Simulation summary

WMoN2 [No. 156], +3% biaxial strain in the (0001) plane / DFT (PBEsol) / average volume per atom 10 Å^3/atom
InGaO3 [R32], -1.5% biaxial strain in the (11-20) plane / optB88-vdW (remark: doubtful) / directionally averaged hole effective mass (harmonic mean) 1.293 mₑ
Bi2Sb4Se3Te6, two-dimensional crystal / r2SCAN meta-GGA / calculated bandgap energy 0.9 eV
ZnZrCSe [No. 156] / r²SCAN+SOC / calculated lowest direct bandgap 0.922 eV
titanium orthosilicate (TiSiO4) [No. 187], +1% uniaxial strain along [11-20], other dimensions held / DFT (PBE) / total energy per atom referenced to zero strain 0.804 meV per atom / uniaxial normal stress (compression negative) 1.492 GPa
A15 V3Ge [Pm-3n] / DFT-LDA / lattice parameter a 4.665 angstrom / calculated density 7.375 g/cm3 / mean NN distance 2.401 angstrom / shortest Ge nearest-neighbour distance 2.608 angstrom / longest Ge–neighbour distance in the first coordination sphere 2.608 angstrom [measured: a = 4.769 Å (beta-W type (A15), X-ray diffraction)]
BiSb3Te6, two-dimensional crystal / HSE06@PBE / ionization potential 5.3 eV
Al2AsP [No. 156] / HSE06@PBE / calculated lowest direct bandgap 2.858 eV